{"compound": "a-InGaZnO4 at a low density of 4.75 g/cm³", "system": "In atom (bonded to 5 O at 2.07 to 2.25 Å), undefected host, quenched structure no. 7", "method": "HSE06 on r2SCAN geometries", "remark": "such values missed their lab check, which had only other elements; a learned potential made the glass", "quadrupole coupling C_Q of ¹¹⁵In [MHz]": -285}
{"compound": "the aqueous cleavage of the Si-Si bond of SiH2(OH)-SiF3 (a cluster model of silicon) by HF2⁻", "system": "3 further explicit waters, etchant at 1 mol/L, associative path", "method": "r2SCAN-D4/SMD//B3LYP-D4", "remark": "this method missed its lab check", "Gibbs energy barrier at 25 °C (largest rise from the reactants or any minimum reached first) [kJ/mol]": 26.0, "log10 of the Eyring rate per bond in s⁻¹ (25 °C, 1 mol/L of etchant)": 8.2}
{"compound": "Ru", "space_group": "P63/mmc", "system": "slip by 1/3[2-1-10] on (0001)", "method": "r2SCAN meta-GGA", "remark": "not checked against measurements", "unstable stacking fault energy (relaxed only along the normal) [mJ/m²]": 1547, "fraction of the slip at the energy's maximum (relaxed only along the normal)": 0.5, "greatest restoring stress (relaxed only along the normal) [GPa]": 22.88}
{"compound": "RuAl", "space_group": "Pm-3m", "system": "Ni on Ru's site, rich limits set by the pure elements or spontaneous vacancies, ignoring other compounds", "method": "optB86b-vdW on r2SCAN geometries", "remark": "not checked against measurements", "solution energy (Ru-rich, Ni from bulk Ni) [eV]": -0.32, "solution energy (Al-rich, Ni from bulk Ni) [eV]": -1.57}
{"compound": "tetragonal (P42/nmc) Hf0.5Zr0.5O2 doped with V on 12.5% of the cation sites and charge-compensating vacancies on 3.12% of the cation sites", "system": "fully relaxed Zr14Hf13V4O64 supercell, one special quasi-random structure", "method": "r2SCAN+rVV10", "remark": "the tetragonal cell is distorted, and is tetragonal only on average", "mean Bader charge of V [e]": 2.32, "mean Bader charge of Hf [e]": 2.73, "mean Bader charge of Zr [e]": 2.69, "mean Bader charge of O [e]": -1.29}
{"compound": "NiAl (nickel monoaluminide)", "space_group": "Pm-3m, no. 221", "system": "antisite aluminum on the nickel sublattice", "method": "RPBE + dilute-defect thermodynamics", "remark": "not checked against measurements", "effective (Arrhenius) formation energy at 300 °C (stoichiometric crystal) [eV]": 1.98, "effective (Arrhenius) formation energy at 300 °C (0.2 at.% excess Al) [eV]": 0.75, "effective (Arrhenius) formation energy at 300 °C (0.2 at.% excess Ni) [eV]": 2.59}
{"compound": "(0001) face of wurtzite-structure ZnO after hydroxylation, carrying 5.6 OH bridges per nm²", "system": "S atom (in CH3O3S; bonded to 3 O and C) of the adsorbed product of the step OH* + MeSO3H → O3SMe* + H2O, adsorption density 0.92 nm⁻²", "method": "PBEsol ΔSCF on r2SCAN+rVV10 geometries", "remark": "its lab check passed, but had no case like this; the slab has an unscreened polarization field; the slab's own field lowers the top's lines by roughly 0.2 eV against the substrate's; the product may have lower forms", "core-level S 2p3/2 binding energy (from the vacuum level of the adsorbate-free surface, calibrated to one measured line) [eV]": 172.14}
{"compound": "gaseous HfI2", "system": "name: hafnium diiodide", "method": "ωB97M-V//ωB97X-D3(BJ)", "Hf 5d share of the extra electron's orbital in the relaxed anion [%]": 89, "Hf 6s share of the extra electron's orbital in the relaxed anion [%]": 5, "share of the extra electron's orbital in the relaxed anion that lies outside the free atoms' occupied shells [%]": 6, "root-mean-square radius of the extra electron's orbital in the relaxed anion [Å]": 1.6}